| crystal | space group | system | functional | remark | result | experimental value |
|---|---|---|---|---|---|---|
| BaNiO2 | P3121 | - | TM | - | largest local magnetic moment (spin contribution) 1.522 μ_B | - |
| VPd3 | P63/mmc | biaxially strained by +0.75% in the (0001) plane | MEAM (force field) | - | energy relative to the unstrained structure 1.752 meV per atom; mean in-plane normal stress in the tension-positive convention 2.528 GPa | - |
| Cs2PuO2Cl4 | C2/m | - | PBEsol+SOC | - | largest local magnetic moment (spin contribution) 1.880 μ_B; largest absolute orbital contribution to an atom's magnetic moment 1.839 μ_B | - |
| NaSbSe2 | C2/c | - | hybrid DFT (HSE06) | - | calculated bandgap 1.15 eV | NaSbSe2 (Fm-3m): band gap = 1.3 eV (298 K, approximate) |
| Re4Fe2PtCo3 | P4mm | - | PET-OMat-S (machine-learned potential) | - | enthalpy of formation 0.17 eV per atom | - |
| C6H8Cl2N2Ni | P2/c | at a pressure of 4.5 GPa | r2SCAN+rVV10 | without LO-TO splitting | highest Γ-point phonon frequency 3287 cm⁻¹ | - |
| MoMnIrGe | F-43m | - | SevenNet-l3i5 (machine-learned potential) | - | V/N 14.1 Å³ per atom | - |
| Rb2Cd2PAs | P3m1 | - | PET-MAD-S 1.6 (machine-learned potential) | - | V/N 33.9 Å³ per atom | - |
| C8H4N2 | P21/c | at 4.5 GPa | rVV10 | - | electron effective mass 1.13 m_0 | - |
| TaNbPdSe6 | Cm | - | r2SCAN+rVV10 | - | N(E) within ~0.2 eV of EF 0.141 states/eV per atom | - |
| C11H6ClO3P | P-1 | at a pressure of 3 GPa | rVV10 | without LO-TO splitting | highest Γ-point phonon frequency 3212 cm⁻¹ | - |
| Y4Ag4Se3STe4 | Pm | [001]–[010] shear strain: +5.4% | DFT-LDA | - | calculated bandgap 1.26 eV | - |